Simulation summary

Compound; Space group; System; Theory; Remark; Result
TaNbAs2O10; Amm2, orthorhombic; -; HISS; -; softest optical mode frequency at q = 0 (negative if unstable) 71.38 cm⁻¹
BaGa2; I41/amd, tetragonal; -; DFT-PBEsol; -; "DOS near E_F (about ±0.2 eV) 1.195 states/eV per atom; bulk resistivity × MFP, directional mean 17.23 10⁻¹⁶ Ω m²; ρλ perpendicular to the c-axis 15.08 10⁻¹⁶ Ω m²; product of resistivity and electron mean free path along the c direction 24.10 10⁻¹⁶ Ω m²"
Ba2Cu2STe2; C2/m, monoclinic; -; DFT-r2SCAN; -; average volume per atom 27.8 Å³/atom
BSi2As; I-42d, tetragonal; pressure: 1.5 GPa; DFT-PBEsol; without LO-TO splitting; highest-frequency Γ mode without LO–TO splitting 755 cm⁻¹
CsZnAs; C2/m; at 4 GPa; DFT-r2SCAN; -; "a 13.78 Å; lattice parameter b 4.106 Å; cell length c 6.202 Å; crystallographic density D_x 5.309 g/cm^3; mean distance to the closest neighbouring atom 2.765 Å; smallest first-neighbour distance of arsenic 2.388 Å"
BaCaMg2Au4Sn2; C222; -; SG4; -; average volume per atom 23.7 Å³/atom
chalcopyrite ZnSiP2; I-42d, tetragonal; under biaxial strain of +1% in the (100) plane; PET-OMAD-S (machine-learned potential); -; "strain energy E_s 1.710 meV/atom; average in-plane stress (tensile positive) 1.412 GPa"
cristobalite-type BAsO4; I-4, tetragonal; under biaxial strain of -2.4% in the (110) plane; DFT-PBEsol; -; "softest optical mode frequency at q = 0 (negative if unstable) 204.3 cm⁻¹; lattice thermal conductivity at 300 K, averaged over x, y and z 33.66 W/mK; lattice contribution to the thermal conductivity normal to the c axis at 300 K 35.80 W/mK; phonon thermal conductivity along the c-axis at 300 K 29.39 W/mK; average κ_L at 300 K (isotopically pure) 33.75 W/mK"
Sn3PbSi2; Imm2, orthorhombic; under biaxial strain of +2.4% in the (100) plane; DFT-PBEsol; -; "DOS near E_F (about ±0.2 eV) 0.152 states/eV per atom; strain energy E_s 9.027 meV/atom; average in-plane stress (tensile positive) 1.818 GPa"
Mg2TeH2; I4/mmm, tetragonal; -; DFT-PBEsol; -; DOS near E_F (about ±0.2 eV) 0.124 states/eV per atom
fluorite-type ErH2; -; -; DFT-HSE06; -; computed E_gap 0.00 eV
In2Ga3Al2Sb7; R3m; -; DFT-r2SCAN; without LO-TO splitting; highest-frequency Γ mode without LO–TO splitting 322 cm⁻¹
AlIn2GaO4F4; Cm; -; DFT-HSE06; -; θ_D from the mean sound velocity 393.0 K
CdGePAs; I212121, orthorhombic; -; PET-OMat-S+D3(BJ) (machine-learned potential); -; formation energy -0.04 eV per atom
Rb2SeBr4; I4/mmm; -; rSCAN; -; computed E_gap 2.05 eV
BNbO4; F-43m, cubic; -; DFT-PBEsol; -; computed E_gap 4.49 eV